We ran r2SCAN+rVV10 on an O_{i} center in GeAsSe (Pnna, orthorhombic) (remark: the guest may have taken a host atom's site) and found that its distance from the O atom to its nearest neighbour, Ge (charge +2) is 1.81 Å.